Formula & Space group & Functional & N(E) within ~0.4 eV of E$_F$ [states/eV per atom] \\
\hline
TaCuAl & Imma & vdW-DF3-opt2 & 0.596 \\